Computed values

Q: What does ωB97M-V/SMD//B3LYP-D4 give for the first transition state in the aqueous cleavage of the Si-O bond of Si(OH)3-OSi(CH3)3 (a cluster model of a silylated oxide or low-k film) by F⁻ (3 further explicit waters, etchant at 1 mol/L, associative path; at this point: Si-F forms)?
A: The WBI of the Si–O bond to the leaving group is 0.64, the IAO charge on the central Si atom is 1.89 e, the charge of the departing O atom in the intrinsic atomic orbital basis is -1.00 e and the Wiberg index for the partially formed Si-F bond is 0.23.